Calculated properties

* trigonal W₂Ta (space group P3̄m1), (101̄0)-oriented surface, d_slab = 15.8 Å: PBE surface formation energy 3.40 J m⁻²
* orthorhombic Ag₂S (space group Cmcm), (1 0 0)-oriented surface, d_slab = 7.0 Å: PBEsol electron affinity χ 4.25 eV; vs expt.: Ag2S (P21/c): electron affinity 3.66 eV